Simulation summary

When Bi1 Cs1 H1 In1 (P3m1) ((0001) plane strained biaxially by -2%) is calculated with HSE06 (remark: doubtful), the calculated Eg is 0.63 eV. When O2 Si1 (I4₁/amd) is calculated with HSE06, the calculated Eg is 7.45 eV. Experiment gives O2 Si1 (phase not stated) a band gap of 9.0 eV (indirect).